## CrHf₄N₅ (R-3m)
DFT-r2SCAN results
shear modulus: 167 GPa
Young's modulus: 415 GPa

## Cu3TaSe3S (R3m)
DFT-r2SCAN results
shear modulus: 25 GPa
Young's modulus: 62 GPa

## NiZr₂S₄ (C2/m)
DFT-r2SCAN results
shear modulus: 43 GPa
Young's modulus: 111 GPa

## Nb₅Mo (C2/m)
DFT-r2SCAN results
shear modulus: 27 GPa
Young's modulus: 78 GPa

## thortveitite-type Sc2Ge2O7 (C2/m)
r²SCAN+rVV10 results
shear modulus: 60 GPa
Young's modulus: 160 GPa

## SrRh₂Ga₂ (Fddd)
DFT-r2SCAN results
shear modulus: 33 GPa
Young's modulus: 89 GPa

## SrCa₃O₄ (Pm-3m)
r²SCAN+rVV10 results
shear modulus: 76 GPa
Young's modulus: 186 GPa

## Ag2SnCl6 (R-3)
r²SCAN+rVV10 results
shear modulus: 10 GPa
Young's modulus: 25 GPa

## Sr₅Bi₃N (I4/mcm)
r²SCAN+rVV10 results
shear modulus: 22 GPa
Young's modulus: 54 GPa

## KPd₂ (Fd-3m)
DFT-r2SCAN results
shear modulus: 34 GPa
Young's modulus: 89 GPa

## Sc₅HfN₄ (C2/m)
DFT-PBEsol results
shear modulus: 110 GPa
Young's modulus: 266 GPa

## 3R-NbS₂ (R3m)
r²SCAN+D4 results
shear modulus: 29 GPa
Young's modulus: 72 GPa

## In9Sb8N (P1)
DFT-r2SCAN results
shear modulus: 23 GPa
Young's modulus: 59 GPa

## YPt₂Sn (P6₃/mmc)
DFT-r2SCAN results
shear modulus: 55 GPa
Young's modulus: 145 GPa

## Y₃BiTe₂ (Immm)
r²SCAN+rVV10 results
shear modulus: 33 GPa
Young's modulus: 84 GPa

## Mo₃Zn₃N (Fd-3m)
DFT-r2SCAN results
shear modulus: 124 GPa
Young's modulus: 316 GPa